First-principles data

r²SCAN predicts that Li2ThBr6 in P-31m has a r2SCAN band gap without spin-orbit coupling of 4.40 eV. r²SCAN gives Ca2TaN3 in Cmc2_1, #36 a r2SCAN band gap without spin-orbit coupling of 1.57 eV. r²SCAN predicts that Rb2Cd2Te2Se in C2/m has a r2SCAN band gap without spin-orbit coupling of 1.86 eV. r²SCAN gives Na2ZrS3 in C2/m, #12 a r2SCAN band gap without spin-orbit coupling of 2.17 eV. r²SCAN predicts that YPS in Pnma has a r2SCAN band gap without spin-orbit coupling of 0.52 eV. r²SCAN predicts that Sn2SeCl2 in R-3m, #166 has a r2SCAN band gap without spin-orbit coupling of 1.21 eV. r²SCAN predicts that KTl2ScCl6 in R-3 has a r2SCAN band gap without spin-orbit coupling of 4.07 eV. r²SCAN predicts that Na3NbSe4 in P-43m, #215 has a r2SCAN band gap without spin-orbit coupling of 2.65 eV. r²SCAN gives ordered Cs0.6Na0.4I in Immm, #71 a r2SCAN band gap without spin-orbit coupling of 4.40 eV. r²SCAN gives CsCoC4O4 in I-4, #82 a r2SCAN band gap without spin-orbit coupling of 4.14 eV. r²SCAN predicts that C4H14B5NO11 in P-1, #2 has a r2SCAN band gap without spin-orbit coupling of 5.87 eV. r²SCAN gives CaGeSe2 in Pmn2_1, #31 a r2SCAN band gap without spin-orbit coupling of 1.18 eV. r²SCAN predicts that CsCeS3 in C2/m, #12 has a r2SCAN band gap without spin-orbit coupling of 0.58 eV. r²SCAN gives C7H16B9N in Cc a r2SCAN band gap without spin-orbit coupling of 2.72 eV. r²SCAN predicts that LiCuCl4 in P2_1/c, #14 has a r2SCAN band gap without spin-orbit coupling of 0.74 eV. r²SCAN predicts that AuSnAsTe3 in P2_1/m, #11 has a r2SCAN band gap without spin-orbit coupling of 0.41 eV.